First-principles data

ωB97M-V/SMD//B3LYP-D4 with no outer waters gives aqueous [TeO(C2HO4)2(OH)3]⁻ (octahedral, singlet, ligand bound by 2 carboxyl O, protonated at carboxyl O ×2; ligand, in any protonation state: oxalate) a smallest Wiberg index between tellurium and a coordinated carboxyl oxygen of 0.33, a highest Te–O(carboxyl) Wiberg bond order of 0.34, a Wiberg bond index (WBI) of the Te–oxo bond of 1.00, a lowest Te–OH Wiberg bond index of 0.63 and a largest Wiberg index between tellurium and any coordinated OH⁻ of 0.65.